r²SCAN run on CaTi2O5 in Pbam finished: highest polar longitudinal frequency = 833 cm-1